Calculated properties

compound; case; theory; result
first transition state in the aqueous oxidation of the Ge-Ge bond of GeH2(OH)-GeH3 (a cluster model of germanium) by H2SO5; "3 further explicit waters, etchant at 1 mol/L, its parts already together, multistep oxidation; at this point: Ge-O forms"; B3LYP-D4/C-PCM; "Ge-Ge distance (bond to the leaving group) 2.435 Å; magnitude of the imaginary frequency 46 cm-1; Ge-O distance (forming bond) 3.115 Å; angle between the forming bond and the bond to the leaving group 72 degrees"
the second transition state in the aqueous cleavage of the Ge-Ge bond of GeH3-GeH3 (a cluster model of germanium) by water (helped by NH3); "3 further explicit waters, etchant at 1 mol/L, direct path with no adduct; at this point: H transfer"; B3LYP-D4/C-PCM; "Ge-Ge distance (bond to the leaving group) 4.215 Å; magnitude of the imaginary frequency 1342 cm-1"
transition state 2 in the aqueous-phase scission of the Ge-Ge bond of GeH2(GeH3)-GeH3, a cluster model of Ge, by the OH⁻ anion; "no further explicit waters, etchant at 1 mol/L, associative path; at this point: Ge-Ge breaks"; B3LYP-D4/C-PCM; "Ge-Ge distance (bond to the leaving group) 2.802 Å; magnitude of the imaginary frequency 92 cm-1"
second transition state in the aqueous cleavage of the Ge-Ge bond of Ge(GeH3)(OH)2-GeH3 (a cluster model of germanium) by HF; "4 further explicit waters, etchant at 1 mol/L, associative path; at this point: Ge-Ge breaks"; B3LYP-D4/C-PCM; "Ge-Ge distance (bond to the leaving group) 3.513 Å; magnitude of the imaginary frequency 48 cm-1"
first intermediate in the aqueous cleavage of the Ge-Ge bond of Ge(GeH3)(OH)2-GeH3 (a cluster model of germanium) by F⁻; "4 further explicit waters, etchant at 1 mol/L, associative path; at this point: adduct"; B3LYP-D4/C-PCM; "Ge-Ge distance (bond to the leaving group) 2.442 Å; Ge-F distance (new bond) 2.178 Å; angle between the new bond and the bond to the leaving group 86 degrees"
the intermediate in the aqueous cleavage of the Ge-Ge bond of Ge(GeH3)3-GeH3 (a cluster model of germanium) by NH2O⁻; "3 further explicit waters, etchant at 1 mol/L, direct path with no adduct; at this point: with the bond broken and a new group on the center"; B3LYP-D4/C-PCM; "Ge-Ge distance (bond to the leaving group) 4.681 Å; Ge-O distance (new bond) 1.877 Å; angle between the new bond and the bond to the leaving group 84 degrees"
first intermediate in the aqueous cleavage of the Ge-Ge bond of GeH(OH)2-GeH3 (a cluster model of germanium) by HF with H3O⁺; "3 further explicit waters, etchant at 1 mol/L, its parts already together, associative path; at this point: adduct"; B3LYP-D4/C-PCM; "Ge-Ge distance (bond to the leaving group) 2.432 Å; Ge-F distance (new bond) 2.151 Å; angle between the new bond and the bond to the leaving group 83 degrees"
first transition state in the aqueous oxidation of the Ge-Ge bond of Ge(OH)2F-GeH3 (a cluster model of germanium) by HO2⁻; "3 further explicit waters, etchant at 1 mol/L, multistep oxidation; at this point: Ge-O forms"; B3LYP-D4/C-PCM; "Ge-Ge distance (bond to the leaving group) 2.439 Å; magnitude of the imaginary frequency 30 cm-1; Ge-O distance (forming bond) 2.975 Å; angle between the forming bond and the bond to the leaving group 78 degrees"